r2SCAN+rVV10 shifted to the HSE06 gap predicts that C12H8CoN4O2 (P2_1/c) has a direct absorption edge (α = 1 μm⁻¹) of 3.10 eV, a calculated absorption threshold measured from the band-gap energy of 0.13 eV, a direct absorption edge (α = 10 μm⁻¹) of 3.42 eV, a direct contribution to the absorption coefficient at 589 nm of 0.00 per μm and a limiting efficiency of a 0.5-micrometre-thick solar cell based on the direct absorption spectrum of 3.3 %.